Calculated properties

| crystal | space group | system | functional | remark | result |
|---|---|---|---|---|---|
| Rh5Cu | C2/m | (110) surface, 6.8 Å film | AM05 | - | density of states within about 0.2 eV of the Fermi energy 1.827 states/eV per atom |
| orthorhombic PdRb2SSe | Cmc2_1 | neutral Rb vacancy (V_Rb) (9-fold site), 30 atoms/cell | hybrid DFT (HSE06) | doubtful | total spin magnetic moment of the cell 1 Bohr magnetons |
| trigonal GaIn3Se2S2 | P3m1 | Zn replacing In (Zn_In) (site 4 of 6), 1 in every 18 substituted | r²SCAN+D3(BJ) | doubtful: the moment doesn't fit the electron count, so bands are partly filled on this k-mesh | total spin magnetic moment of the cell 0.556 Bohr magnetons; maximum spin magnetic moment on a single atom 0.050 Bohr magnetons |
| In2Ga2P3As | Cm | Si substituting for In (next to 1 As and 3 P), 12.5% Si | DFT (r2SCAN) | - | length of lattice vector a 14.95 Å; unit-cell edge length b 4.018 Å; cell parameter along the c axis 7.009 Å; average distance from the dopant site to its 4 nearest neighbors 2.323 Å; relative change in volume per atom -1.589 % |
| tetragonal Ni7TaAs2 | I4/mmm | neutral Ta vacancy (V_Ta), 50 atoms/cell | vdW-DF2 | - | density of states within about 0.4 eV of the Fermi energy 0.505 states/eV per atom |
| monoclinic SnVSe4 | P2/m | - | r²SCAN+rVV10 | - | total magnetic moment per atom 0.19 μB/atom |
| monoclinic Sn2Ag3Au4 | C2/m | - | DFT (LDA) | doubtful: it includes the strain energy of another functional's geometry | enthalpy of formation -0.07 eV/atom |
| Sc3Hf2ZrRu3Ir3 | Imm2 | - | DFT (PBEsol) | - | B_0 197 GPa |
| L12 Cu3Au | Pm-3m | Zn replacing Cu (Zn_Cu), 1 in every 24 substituted | DFT (r2SCAN) | doubtful | ΔE_sub -0.31 eV |
| tetragonal AlCu2Y3 | P4/mmm | neutral Y vacancy (V_Y) (14-fold site), 24 atoms/cell | hybrid DFT (HSE06) | - | density of states within about 0.4 eV of the Fermi energy 0.504 states/eV per atom |
| monoclinic AgMgF4 | P2_1/c | (001) surface, film thickness 13.5 Å | TASK | - | WF 6.95 eV |
| orthorhombic Ga2Ca2O5 | Ima2 | P replacing O (P_O) (6-fold site), 1 in every 20 substituted | PBEsol+D3(BJ) | - | total spin magnetic moment of the cell 1 Bohr magnetons; maximum spin magnetic moment on a single atom 0.547 Bohr magnetons |
| hexagonal Sc3GeN2 | P6_3/mmc | As replacing N (As_N), 1 in every 12 substituted | hybrid DFT (HSE06) | - | ΔE_sub 3.16 eV |
| trigonal Sn2AuRh | P-3m1 | (10-10) surface, film thickness 10.8 Å | DFT (PBEsol) | - | E_surf 1.00 J m-2 |
| cubic RuSr2H6 | Fm-3m | (110) surface, film thickness 8.0 Å | DFT (r2SCAN) | - | E_surf 0.81 J m-2 |
| rhombohedral ReBaF6 | R-3m | (11-20) surface, film thickness 7.5 Å | r²SCAN+rVV10 | - | E_surf 0.38 J m-2 |
| ZnGa4GeN6 | Cm | - | hybrid DFT (HSE06) | - | calculated largest energy gap near the Fermi level 2.682 eV; calculated HOMO-LUMO gap 2.682 eV |
| Ba4Ag2Ga | R-3m | neutral Ga vacancy, 28-atom cell, from the pure elements | hybrid DFT (HSE06) | doubtful: it includes the strain energy of another functional's geometry | E_f 0.73 eV |
| tetragonal Rh2ZrHf3 | P4/mmm | neutral Hf vacancy (V_Hf) (13-fold site), 24 atoms/cell | DFT (r2SCAN) | - | mean radial shift ⟨Δr⟩ of the defect's first neighbours (negative if inward) 0.008 Å; maximum host-atom displacement Δr_max 0.228 Å |
| Zr6CoSi2 | P31m | - | OFR2 | - | density of states within about 0.4 eV of the Fermi energy 1.038 states/eV per atom |
| tetragonal InZrY2C | P4/mmm | - | DFT (r2SCAN) | - | density of states within about 0.4 eV of the Fermi energy 0.414 states/eV per atom |
| CsRbMgFeH6 | P3m1 | - | PET-OMat-S (machine-learned potential) | - | enthalpy of formation -0.25 eV/atom |
| cubic Al2RhRu | Fm-3m | (110) surface, film thickness 6.3 Å | HSEsol | doubtful | density of states within about 0.2 eV of the Fermi energy 0.372 states/eV per atom |
| SrCuO4 | P-1 | (001) surface, 12.2 Å film | LDA+U | - | WF 4.96 eV |
| tetragonal In7Pd2Ca | I4/mmm | neutral In vacancy (V_In) (5-fold site), 30 atoms/cell | r²SCAN+D3(BJ) | - | density of states within about 0.4 eV of the Fermi energy 0.383 states/eV per atom |
| monoclinic PdMnO4 | C2/m | nanosheet, layer count 2 | hybrid DFT (HSE06) | not the ground state | average electron effective mass 0.72 mₑ |
| monoclinic GaBaLiP2 | C2/m | (100) surface, film thickness 5.4 Å | DFT (PBEsol) | - | ionisation energy 3.72 eV |
| monoclinic Nb5C2 | C2/c | (110) surface, film thickness 10.0 Å | DFT (r2SCAN) | - | average nearest-neighbor distance 2.137 Å; film thickness measured between the outermost atomic centers 9.036 Å; shortest interatomic distance d_min 2.058 Å |
| Ca2PdPtAu2Al4 | Amm2 | - | DFT (PBEsol) | - | speed of sound (longitudinal, polycrystalline) 4.021 km/s; transverse elastic wave velocity in the polycrystal 1.733 km/s; Debye temperature from elastic constants 217.4 K |
| hexagonal Ni12Hf2P7 | P-6 | Zr replacing Hf (Zr_Hf) (18-fold site), 1 in every 4 substituted | DFT (PBEsol) | - | ΔE_sub -0.44 eV |
| monoclinic In2Mg4AsPN8 | Pm | - | DFT (LDA) | doubtful: it includes the strain energy of another functional's geometry | enthalpy of formation -0.79 eV/atom |
| rhombohedral Ni3Pt | R-3m | (10-10) surface, film thickness 6.0 Å | BEEF-vdW | - | calculated bandgap energy 0.00 eV |